First-principles data

When a neutral iridium-on-rhodium antisite defect in Y2IrRh (P4/mmm, No. 123) (32-atom supercell, referenced to the pure elements) is calculated with GGA-PBEsol, the formation energy E_f is 0.11 eV. When a neutral Fe vacancy (site 2 of 2) in KFeSSe (P2) (48-atom cell, from the pure elements) is calculated with HSE (remark: doubtful: it includes the strain energy of another functional's geometry), the formation energy E_f is 3.57 eV.